Computed values

- low-density amorphous structure of InGaZnO4 at 5.53 grams per cubic centimetre, Zn atom (bonded to 4 O; 3.84 Å from the defect) at an O vacancy (charge +2; the missing O was bonded to 1 In and 3 Zn; nearest metals Zn at 2.1 Å, In at 2.2 Å, Zn at 2.7 Å, Zn at 2.8 Å and Ga at 3.3 Å): r2SCAN (remark: not checked against measurements; a learned potential made the glass; without the cell's charged background, about 0.2 eV higher per unit of positive charge; with the core hole its sign may differ) initial-state Zn 1s core-level binding energy shift relative to the Zn average in the defect-free film 0.01 eV, defect-induced initial-state shift in the Zn 1s binding energy of the same atom 0.08 eV
- amorphous oxide of In and Zn in the atomic ratio 1:3, Zn atom (bonded to 4 O; 2.39 Å from the defect) at an O vacancy holding one H (charge +1; as H on metal; the missing O was bonded to 1 In and 3 Zn; nearest metals Zn at 1.9 Å, Zn at 2.0 Å, In at 2.3 Å, Zn at 2.4 Å and Zn at 3.1 Å): r2SCAN (remark: not checked against measurements; a learned potential made the glass; without the cell's charged background, about 0.2 eV higher per unit of positive charge; with the core hole its sign may differ) initial-state Zn 1s core-level binding energy shift relative to the Zn average in the defect-free film 0.48 eV, defect-induced initial-state shift in the Zn 1s binding energy of the same atom 0.62 eV
- amorphous oxide of Ga and Zn in the atomic ratio 1:5, Zn atom (bonded to 4 O; 2.39 Å from the defect) at interstitial H (charge +1; as a hydroxyl; nearest metals Zn at 2.4 Å, Zn at 2.6 Å, Zn at 2.6 Å, Zn at 3.0 Å and Ga at 3.0 Å): r2SCAN (remark: not checked against measurements; a learned potential made the glass; without the cell's charged background, about 0.2 eV higher per unit of positive charge; with the core hole its sign may differ) initial-state Zn 1s core-level binding energy shift relative to the Zn average in the defect-free film -0.04 eV, defect-induced initial-state shift in the Zn 1s binding energy of the same atom 0.49 eV
- amorphous In-Ga-Zn-O (In:Ga:Zn = 1:1:4), Zn atom (bonded to 4 O; 3.49 Å from the defect) at interstitial H (charge -1; as a hydroxyl; nearest metals Zn at 2.4 Å, Zn at 2.5 Å, Ga at 2.5 Å, Ga at 2.8 Å and In at 3.2 Å): r2SCAN (remark: not checked against measurements; a learned potential made the glass; it may ionize in a larger cell; metals trap two of the electrons, and in HSE06 such forms are almost never as stable as charge +1; includes a lasting rearrangement of the glass; without the cell's charged background, about 0.2 eV higher per unit of positive charge; with the core hole its sign may differ) initial-state Zn 1s core-level binding energy shift relative to the Zn average in the defect-free film 0.18 eV, defect-induced initial-state shift in the Zn 1s binding energy of the same atom 0.11 eV